Computed values

high-temperature hexagonal barium aluminate by DFT (r2SCAN) => energy of formation -3.32 eV per atom [measured: BaAl2O4 (P63): formation enthalpy -557.88 kcal/mol (298 K)]
Li$_{2}$Y$_{2}$Ge$_{3}$ (Cmcm, orthorhombic) by DFT (r2SCAN) => energy of formation -0.76 eV per atom
Na$_{2}$Fe$_{3}$O$_{6}$ (C2/m, monoclinic) by r2SCAN+U+rVV10 => energy of formation -1.65 eV per atom
TiSi2P2SeS (Pnma) by DFT (r2SCAN) => energy of formation -0.70 eV per atom
AgCuInGaSe$_{4}$ (I-4, tetragonal) by r2SCAN+rVV10 => energy of formation -0.53 eV per atom
AgCdInSe$_{3}$ (Cm, monoclinic) by r2SCAN+rVV10 => energy of formation -0.56 eV per atom
ScZrHgB3 (P-3m1) by DFT (r2SCAN) => energy of formation -0.82 eV per atom
Bi$_{2}$SeS$_{2}$ (P2$_{1}$/m, monoclinic) by r2SCAN+D4 => energy of formation -0.42 eV per atom
Be3Zn5As4I4 (P1) by r2SCAN+rVV10 => energy of formation -0.34 eV per atom
ScTi5N4 (C2/m) by DFT (r2SCAN) => energy of formation -1.68 eV per atom
InHf$_{2}$S$_{4}$ (Cmcm, orthorhombic) by DFT (r2SCAN) => energy of formation -1.39 eV per atom
CsMg$_{4}$B$_{3}$N$_{6}$ (P-1, triclinic) by DFT (r2SCAN) => energy of formation -1.02 eV per atom